formula, case, functional, remark, shortest W–W bond length [Å], maximum bond distance r_max(W–W) [Å], interatomic distance of the W-C bond (substrate to adsorbate) [Å], interatomic distance of the W-Al bond (substrate to adsorbate) [Å]
bare W(110), "surface W atom (bonded to 10 W, and to C and Al of the adsorbate; 0.1 Å above the adsorbate-free surface's top heavy atom) beside intact adsorbed AlMe2(OiPr), coverage 0.88 per nm²", r2SCAN+rVV10, "at best metastable, as a reacted form is lower", 2.73, 3.22, 2.50, 2.79